Calculated properties

With MS2, we obtain for the ramsdellite TiO2(1 0 0) surface (4.7 Å thick film) an ionization energy of 8.2 eV. In the lab, TiO2 (anatase, I41/amd) shows an ionisation energy of 7.3 eV (valence band maximum relative to vacuum).

With PBEsol+D3, we obtain for the SrTeO4(0 1 0) surface (space group P2/c, no. 13) (6.0 Å thick film) an ionization energy of 5.4 eV.

With HSE06@PBE, we obtain for the Zn3SSeTe(1 0 0) surface (space group Imm2, no. 44) (6.1 Å thick film) an ionization energy of 5.8 eV.

With PBEsol, we obtain for the Si2GeSn(0 1 0) surface (space group Fmm2, no. 42) (H-terminated 14.5 Å slab) an ionization energy of 4.2 eV.

With HSE12s, we obtain for the PbMn2Cl6(11-20) surface (space group P-31m, no. 162) (9.7 Å thick film) an ionization energy of 7.7 eV.

With HISS, we obtain for the (110) surface of InGa2As3 (space group C2221) (5.5 Å film) an ionization energy of 5.0 eV.

With PBEsol, we obtain for the (10-10) surface of NiPbF6 (space group R-3) (4.5 Å film) an ionization energy of 7.3 eV.

With HSE06, we obtain for the Ag2CdSiS2Se2(1 1 0) surface (space group Fmm2, no. 42) (11.3 Å thick film) an ionization energy of 6.5 eV.

With HSE06, we obtain for the RaAgSF(1 0 0) surface (space group P4/nmm, no. 129) (4.3 Å thick film) an ionization energy of 4.5 eV.

Calculations on the (010) surface of RbAuSeS2 (space group C2/c) (12.4 Å film) with PBEsol yield an ionization energy of 4.4 eV.

With HSE06+D3, we obtain for a 2D form of HfSn2PtSe8 (space group Cm, no. 8) (number of layers: 2) an ionization energy of 6.2 eV.

With HSE06, we obtain for the Cd5S2Se2Te(0 1 0) surface (space group Cm, no. 8) (8.6 Å thick film) an ionization energy of 6.3 eV.

Calculations on the ScSH(11-20) surface (space group P-6m2, no. 187) (5.2 Å thick film) with HSE06 yield an ionization energy of 5.3 eV.

Calculations on the (110) surface of ZnTiO3 (space group Cmc21) (11.8 Å film) with r2SCAN+rVV10 yield an ionization energy of 7.3 eV.

Calculations on the CdSiN2(1 1 0) surface (space group I-42d, no. 122) (6.7 Å thick film) with HISS+SOC yield an ionization energy of 6.5 eV.

Calculations on a neutral selenium antisite on the tellurium site (SeTe) in a sheet of CuBiSeTe (calculated in a cell of 32 atoms) with PBEsol yield an ionization energy of 5.0 eV.

With PBEsol, we obtain for the (110) surface of BaCaCdAs2 (space group Cmc21) (8.6 Å film) an ionization energy of 3.1 eV.

Calculations on the Rb3HCl2(11-20) surface (space group P-3m1, no. 164) (9.0 Å thick film) with HSE12 yield an ionization energy of 4.7 eV.

Calculations on a sheet of NbOBr2 (space group C2) (2 layers) with mTASK yield an ionization energy of 5.9 eV.

With HSE06, we obtain for a slab model of the (001) surface of MgRuO4 (~8 Å slab cut parallel to {101} of the tetragonal parent structure, with Se occupying the outermost O sites) (remark: doubtful) an ionization energy of 6.5 eV.

Calculations on the (11-20) surface of Y2ScN3 (space group P-3m1) (8.4 Å film) with r2SCAN+SOC yield an ionization energy of 2.8 eV.

With HLE16, we obtain for the Cu2O3(0 1 0) surface (space group Fdd2, no. 43) (5.9 Å thick film) an ionization energy of 8.6 eV.

Calculations on the Na3Tl2Br5(1 0 0) surface (space group C2/m, no. 12) (6.3 Å thick film) with HSE03+SOC yield an ionization energy of 6.7 eV.

With r2SCAN+D3(BJ)-ATM, we obtain for the Rb2PdO2(0 1 0) surface (space group Immm, no. 71) (9.2 Å thick film) an ionization energy of 3.0 eV.